DFT results

* Hf2Ta3VC6 (P3m1): PBEsol bulk modulus 304 GPa
* Ba₄ZnCuO₆ (C2/m): AM05 (remark: doubtful: it includes the strain energy of another functional's geometry) energy of formation -2.1 eV/atom
* ordered In₀.₄Ga₀.₄Al₀.₂P (I4̄m2): PBEsol mean electron mass 0.14 m_e
* ZrSn₂C₃ (Imm2): EV93 mean electron mass 0.35 m_e